Simulation summary

trigonal Ta4Ca2C5 (P-3m1, No. 164), interstitial He atom
functional: r2SCAN meta-GGA
remark: in a cell of 33 atoms
He binding energy (one added atom): -1.26 eV
change in cell volume induced by one extra helium atom: 5.9 Å³

monoclinic Ni4Ge3Si (P21/m, No. 11), interstitial He atom
functional: r2SCAN meta-GGA
He binding energy (one added atom): -3.32 eV
change in cell volume induced by one extra helium atom: 7.7 Å³
change in total magnetization of the cell upon insertion of one He atom: 0.00 μ_B

Zr6Ga2C (P21/c), interstitial He
functional: r2SCAN meta-GGA
He binding energy (one added atom): -1.62 eV
change in cell volume induced by one extra helium atom: 3.5 Å³
change in total magnetization of the cell upon insertion of one He atom: -2.82 μ_B

monoclinic WTiO5 (Cc, No. 9), interstitial He atom
functional: r2SCAN meta-GGA
He binding energy (one added atom): -0.35 eV
change in cell volume induced by one extra helium atom: 11.4 Å³
change in total magnetization of the cell upon insertion of one He atom: 0.00 μ_B

monoclinic Ta2Hf4KN9 (C2/m, No. 12), interstitial He atom
functional: r2SCAN meta-GGA
He binding energy (one added atom): -0.04 eV
change in cell volume induced by one extra helium atom: 1.9 Å³

monoclinic Sn4Pt2Ir5Ta6Sb3 (C2, No. 5), interstitial He atom
functional: r2SCAN meta-GGA
remark: in a cell of 20 atoms
He binding energy (one added atom): -0.64 eV
change in cell volume induced by one extra helium atom: 2.0 Å³

rhombohedral Hf7Y6P14 (R-3, No. 148), interstitial He atom
functional: r2SCAN meta-GGA
remark: in a cell of 27 atoms
He binding energy (one added atom): -0.36 eV
change in cell volume induced by one extra helium atom: 2.5 Å³

monoclinic HfAl2O5 (P2/m, No. 10), interstitial He atom
functional: r2SCAN meta-GGA
He binding energy (one added atom): -0.34 eV
change in cell volume induced by one extra helium atom: 2.3 Å³
change in total magnetization of the cell upon insertion of one He atom: 0.00 μ_B